Simulation summary

Within r²SCAN, a Ga atom (bonded to 5 O; 2.08 Å from the defect) at an O vacancy (charge 0; the missing O was bonded to 2 In and 2 Ga; nearest metals In at 1.8 Å, Ga at 2.1 Å, Ga at 2.1 Å, In at 2.6 Å and Ga at 3.3 Å) in a-In-Ga-O (cation ratio In:Ga = 1:2) (remark: such values missed their lab check; a learned potential made the glass) is found to have a C_Q(⁷¹Ga) of 30.3 MHz and an EFG asymmetry parameter η of 0.38.
A Ga atom (bonded to 5 O; 3.15 Å from the defect) at an O vacancy (charge +2; the missing O was bonded to 3 Ga; nearest metals Ga at 1.8 Å, Ga at 2.0 Å, Ga at 2.4 Å, Ga at 3.2 Å and Ga at 3.2 Å) in a-Ga-Zn-O (cation ratio Ga:Zn = 5:1) was studied in HSE06 on r2SCAN geometries (remark: such values missed their lab check; a learned potential made the glass), where its C_Q(⁷¹Ga) equals -15.1 MHz.
Within LAK on r2SCAN geometries, a Ga atom (neighbours O at 1.83, 1.83 and 1.85 Å; H at 1.60 Å; nearest metal Ga at 2.69 Å; 1.6 Å from the defect) at interstitial H (charge -1; as H on metal; nearest metals Ga at 1.6 Å, Ga at 2.0 Å, Ga at 3.1 Å, Ga at 3.6 Å and Ga at 3.6 Å) in amorphous Ga2O3 (remark: such values missed their lab check; a learned potential made the glass; usually not the lowest form at this charge) is found to have a C_Q(⁷¹Ga) of 6.8 MHz and an EFG asymmetry parameter η of 0.81.
Within HSE06 on r2SCAN geometries, a Ga atom (bonded to 4 O; 2.33 Å from the defect) at interstitial H (charge -1; as a hydroxyl; nearest metals Ga at 2.3 Å, Zn at 2.6 Å, Ga at 2.6 Å, In at 2.8 Å and Zn at 2.9 Å) in amorphous 1:4:1 indium-gallium-zinc oxide (remark: such values missed their lab check; a learned potential made the glass; metals trap two of the electrons, and in HSE06 such forms are almost never as stable as charge +1; includes a lasting rearrangement of the glass) is found to have a C_Q(⁷¹Ga) of 27.7 MHz.
Within r²SCAN, a Ga atom (bonded to 4 O; 3.26 Å from the defect) at interstitial H (charge +1; as a hydroxyl; nearest metals Ga at 2.5 Å, Zn at 2.6 Å, Ga at 3.2 Å, Zn at 3.3 Å and Ga at 3.3 Å) in a-Ga-Zn-O (cation ratio Ga:Zn = 2:1) (remark: such values missed their lab check; a learned potential made the glass; includes a lasting rearrangement of the glass) is found to have a C_Q(⁷¹Ga) of -15.7 MHz and an EFG asymmetry parameter η of 0.30.
Within LAK on r2SCAN geometries, a Ga atom (bonded to 4 O at 1.81 to 1.87 Å) in a-In-Ga-O (cation ratio In:Ga = 1:5) (quenched, defect-free, sample ID 4) (remark: such values missed their lab check; a learned potential made the glass) is found to have a C_Q(⁷¹Ga) of 10.3 MHz.
Within r²SCAN, a Ga atom (bonded to 5 O; 3.97 Å from the defect) at an O vacancy holding two H (charge +2; as one H on metal and a hydroxyl; the missing O was bonded to 2 Ga and 1 Zn; nearest metals Ga at 1.5 Å, Zn at 2.4 Å, Ga at 2.5 Å, Zn at 3.1 Å and Zn at 3.3 Å) in a-Ga-Zn-O (cation ratio Ga:Zn = 1:1) (remark: such values missed their lab check; a learned potential made the glass) is found to have a C_Q(⁷¹Ga) of 21.9 MHz and an EFG asymmetry parameter η of 0.62.